Calculations on H2 adsorbed on Cu2O(100) with 5.6 bridging OH per nm² (a model of copper's native oxide), carrying the product of Mo(CO)6 → Mo(CO)5* + CO (supercell area of 1.43 nm²) with r2SCAN+rVV10 yield a nearest-neighbour distance from the molecule's H to surface Cu of 2.90 angstrom and an adsorbate net charge from Bader analysis of -0.01 e.
Calculations on methoxo(methyl)bis(methylcyclopentadienyl)hafnium adsorbed on a full inhibitor layer of ethanol (bound by EtOH → C2H5O* + ½ H2; 4.7 per nm²), less one molecule per cell, on clean Cu(111) surface (supercell area of 1.48 nm²) with r2SCAN+rVV10 (remark: the inhibitors move aside, over an unknown barrier) yield a nearest-neighbour distance from the molecule's H to surface Cu of 2.64 angstrom, a Hf height of the precursor above the pristine layer's top heavy atom of 1.9 angstrom and an adsorbate net charge from Bader analysis of -0.02 e.